{"formula": "Zn3SeTe2", "sg": "C2/m", "xc": "LDA", "heat of formation [eV atom⁻¹]": -0.24}
{"formula": "TaSn₂Te₆", "sg": "P3̄m1, #164", "xc": "PBE+D3(BJ)", "heat of formation [eV atom⁻¹]": -0.13}